Computed values

compound; system; functional; remark; result
amorphous InGaZnO4 with a low mass density of 5.24 g cm⁻³; "In atom (bonded to 5 O; 3.72 Å from the defect) at an O vacancy (charge 0; the missing O was bonded to 1 In, 1 Ga and 1 Zn; nearest metals In at 1.4 Å, Ga at 1.4 Å, Zn at 2.6 Å, Zn at 3.4 Å and Zn at 3.5 Å)"; HSE06 on r2SCAN geometries; "such values missed their lab check, which had only other elements; a learned potential made the glass"; ¹¹⁵In NMR quadrupolar coupling parameter C_Q 211 MHz
Si3N4 (amorphous, 4.3 F and 4.3 NH per nm² of surface); reaction RuO4 → RuO4* (with its Ru=O added across a bond of the surface's Si, which opens), 1.16 nm² cell, gas at 10 Pa; transition-state theory on optB88-vdW//r2SCAN+rVV10; "r2SCAN+rVV10 missed its lab check on sticking probabilities; its edge-sharing tetrahedra may be unusually reactive; one patch of a glass that a learned potential made; the slab has a lower form; with estimated vibrations"; base-10 logarithm of the unimolecular rate constant from the adsorbed state in s⁻¹ at 250 °C 1.0
reaction Ir(MeCp)* → Ir(cyclo[C(CH2)CHCHCHCH])* + H* on Ir(111); -; rev-vdW-DF2; the barrier may be too low, as DFT didn't follow the whole path; "d_TS(C-H), breaking bond 1.94 Å; ν_imag of the transition state (magnitude, slab frozen) 133 cm^-1; net Bader charge of the adsorbate at the transition state 0.26 e; ΔZPE‡ (forward) -0.16 eV"
gas-phase insertion Pt(CH3)2(cod) + SiF2 → Pt(SiF2CH3)(CH3)(cod); cod: 1,5-cyclooctadiene; ωB97M-V//ωB97X-D3(BJ); this method missed its lab check on activation energies; enthalpy barrier at 298 K with respect to the free reactants on the singlet potential energy surface -25.0 kJ mol⁻¹
HCl on the pristine SrO-terminated (001) surface of tetragonal SrTiO3; coverage 0.83 per nm², intact; r2SCAN+rVV10; "not checked against measurements; the real surface's reconstruction is left out; at best metastable, as a reacted form is lower in r2SCAN+rVV10"; E_ads (negative for stable adsorption) -0.31 eV
atomic O adsorbed on Pt(111), with a quarter layer of O in fcc hollows (2×2); coverage 0.94 per nm²; rev-vdW-DF2; not checked against measurements; "E_ads (negative for stable adsorption) -3.84 eV; adsorption energy E_ads, with ½ E(O2) as the adsorbate reference -0.76 eV"
C–H activation step C5H6(a) → C5H5(a) + H(a) on molybdenum (321); -; rev-vdW-DF2; this method missed its lab check; "barrier height from the adsorbed reactant to the transition state 0.32 eV; apparent activation energy relative to the gas-phase reactant -2.29 eV"
gas-phase dissociative electron attachment e⁻ + GaH2(NEtMe) → GaH(NEtMe) + H⁻; -; B2GP-PLYP-D3(BJ)//ωB97X-D3(BJ); not checked against measurements; 0 K thermochemical limit for the reaction 2.90 eV